Simulation summary

With r2SCAN+D3(BJ), we obtain for a neutral molybdenum vacancy defect (next to 5 Mo and 3 V) in VMo6 intermetallic in R-3m (supercell of 28 atoms) a mean density of states in a window of roughly ±0.4 eV centred on EF of 0.634 states/eV per atom. Calculations on zirconium on the yttrium site in Y2Rh3PdGa4 intermetallic in C222 (1-in-6 replacement) with PBEsol yield a mean density of states in a window of roughly ±0.4 eV centred on EF of 0.557 states/eV per atom. With LDA, we obtain for neutral antisite iridium on the ruthenium sublattice in Mo5RuIrAl intermetallic in Pmm2 (supercell of 32 atoms) a mean density of states in a window of roughly ±0.4 eV centred on EF of 0.632 states/eV per atom. Calculations on molybdenum on the tungsten site (next to 2 S and 4 Se) in ReW3SSe7 in P1 (1-in-6 replacement) with r2SCAN+D3(BJ) (remark: doubtful: the cells may differ in a second way, such as a distortion that only some of them made, so their differences needn't come from the stated change) yield a mean density of states in a window of roughly ±0.4 eV centred on EF of 0.167 states/eV per atom. Calculations on Ag5Cu2Al7 in P-6m2 with LDA yield a mean density of states in a window of roughly ±0.4 eV centred on EF of 0.275 states/eV per atom. With r²SCAN, we obtain for Sn3Sb2Se6 in P-31m a mean density of states in a window of roughly ±0.4 eV centred on EF of 0.139 states/eV per atom. Calculations on Au substituting for Cu (site 4 of 4) in Ag2Cu2Al in P3m1 (25% Au) with rev-vdW-DF2 yield a mean density of states in a window of roughly ±0.4 eV centred on EF of 0.289 states/eV per atom. Calculations on Ti2Mo2AlC3 (titanium molybdenum aluminum carbide) in P3m1 with vdW-DF2 yield a mean density of states in a window of roughly ±0.4 eV centred on EF of 0.424 states/eV per atom. Calculations on arsenic on the phosphorus site in Al3InN3P in P3m1 (1-in-4 replacement) with r²SCAN yield a mean density of states in a window of roughly ±0.4 eV centred on EF of 0.067 states/eV per atom. Calculations on a neutral nickel vacancy defect in Zr2Ni2Sn intermetallic in P4_2/mnm (supercell of 40 atoms) with PBEsol yield a mean density of states in a window of roughly ±0.4 eV centred on EF of 0.584 states/eV per atom. With HSE06, we obtain for Ag substituting for Ir in Mg3Y3Ir2Al in P31m (1 in 6) a mean density of states in a window of roughly ±0.4 eV centred on EF of 0.525 states/eV per atom. With HSE06, we obtain for lead on the aluminum site (next to 8 Al and 4 Ta) in Ta4Al5 intermetallic in I4/mmm (1-in-15 replacement) a mean density of states in a window of roughly ±0.4 eV centred on EF of 0.344 states/eV per atom.